intermetallic HfNbMnCo in F-43m, No. 216 / PBEsol / density of states within about 0.4 eV of the Fermi level: 0.727 states/eV per atom / spin polarisation near the Fermi level: 24.53 % / largest spin moment on one atom: 0.908 μB
PtPd6Cu in P4/mmm, Ag substituting for Cu, 1 in 4 / r2SCAN / density of states within about 0.4 eV of the Fermi level: 1.425 states/eV per atom
intermetallic Fe₃PtNi₄ in I4/mmm, No. 139, V_Fe⁰ center (next to 2 Fe, 8 Ni and 2 Pt), simulation box of 32 atoms / r2SCAN+rVV10 / density of states within about 0.4 eV of the Fermi level: 0.566 states/eV per atom / spin polarisation near the Fermi level: -50.89 % / net spin moment of the cell: 47 μB / largest spin moment on one atom: 3.233 μB
La2Ag2Sn3 in P21/m, neutral La vacancy (12-fold site), 28-atom cell / HISS / density of states within about 0.4 eV of the Fermi level: 0.279 states/eV per atom
Zr5FePt2 in Pbam / HSE06 / density of states within about 0.4 eV of the Fermi level: 0.624 states/eV per atom
B2 CoGa in Pm-3m / LDA / density of states within about 0.4 eV of the Fermi level: 0.630 states/eV per atom
Zr₂MnIr₂NiAl₂ in P-4m2, No. 115 / PBEsol / density of states within about 0.4 eV of the Fermi level: 0.580 states/eV per atom
V2Cl3Br3 in P-62m, Mg substituting for V, 1 in 6 / rev-vdW-DF2 / density of states within about 0.4 eV of the Fermi level: 0.580 states/eV per atom / spin polarisation near the Fermi level: 92.03 % / net spin moment of the cell: 9 μB / largest spin moment on one atom: 1.806 μB
yttrium iron iridium phosphide (Y₂FeIr₄P₃) in C222, No. 21, Ru_Ir center (site 2 of 3), 1 out of 12 / PBEsol / density of states within about 0.4 eV of the Fermi level: 0.385 states/eV per atom / spin polarisation near the Fermi level: 6.44 % / net spin moment of the cell: 6.644 μB / largest spin moment on one atom: 2.203 μB
intermetallic Rh₃Al in P4/mbm, No. 127, Cd_Al center, 1 out of 8 / r2SCAN / density of states within about 0.4 eV of the Fermi level: 0.853 states/eV per atom
VMo3Ge5Si3 in Pm, Al substituting for Ge (site 1 of 5), 1 in 10 / r2SCAN / density of states within about 0.4 eV of the Fermi level: 0.347 states/eV per atom
intermetallic Fe₂NiAl₃ in P4/mmm, No. 123, Ga_Al center (next to 6 Al, 4 Fe and 4 Ni), 1 out of 12 / r2SCAN / density of states within about 0.4 eV of the Fermi level: 0.667 states/eV per atom / spin polarisation near the Fermi level: -53.87 % / net spin moment of the cell: 3.796 μB / largest spin moment on one atom: 0.615 μB
intermetallic Ti₃TaAl₄ in P4/mmm, No. 123, Si_Al center (next to 4 Al and 8 Ti), 1 out of 16 / PBEsol / density of states within about 0.4 eV of the Fermi level: 0.745 states/eV per atom
La₄SbSe₃ in I4/mmm, No. 139, Sn_Sb center, 1 out of 5 / r2SCAN / density of states within about 0.4 eV of the Fermi level: 0.543 states/eV per atom
Zr₂Ti₆Si₇Ge in Cm, No. 8, V_Si⁰ center (site 4 of 5), simulation box of 32 atoms / r2SCAN / density of states within about 0.4 eV of the Fermi level: 0.489 states/eV per atom
Ca9In4N in P-1, neutral N interstitial, 28-atom cell / HSEsol / density of states within about 0.4 eV of the Fermi level: 0.480 states/eV per atom
SrCaF2 in R-3m, O substituting for F, 25% O / HISS (remark: doubtful: the average over energy may be far from the value at the Fermi level itself, and can even change the other way) / density of states within about 0.4 eV of the Fermi level: 0.200 states/eV per atom
Hf2Pt9Sb in P4/mmm, Sc substituting for Hf, 1 in 4 / r2SCAN+D3(BJ)-ATM / density of states within about 0.4 eV of the Fermi level: 0.343 states/eV per atom
A15 V₃Pd in Pm-3n, No. 223, Cd_V center, 1 out of 24 / HSE06 / density of states within about 0.4 eV of the Fermi level: 0.761 states/eV per atom
scandium titanium zinc nitride (Sc₂TiZnN) in P2/m, No. 10, Al_Zn center, 1 out of 6 / PBEsol / density of states within about 0.4 eV of the Fermi level: 0.575 states/eV per atom
Nb2BGe in P63/mmc, neutral Nb vacancy, 32-atom cell / WC / density of states within about 0.4 eV of the Fermi level: 0.457 states/eV per atom
MnPt4Co5 in P4/m / PBEsol / density of states within about 0.4 eV of the Fermi level: 1.365 states/eV per atom / spin polarisation near the Fermi level: -37.18 % / largest spin moment on one atom: 3.100 μB
intermetallic Au₃Ag₇In₂ in P3m1, No. 156, Li_Ag center (site 1 of 7), 1 out of 28 / PBEsol / density of states within about 0.4 eV of the Fermi level: 0.318 states/eV per atom
GeBiTe₃ in P2₁/m, No. 11, Si_Bi center, dopant: Si, 12.5% / rVV10 / density of states within about 0.4 eV of the Fermi level: 0.599 states/eV per atom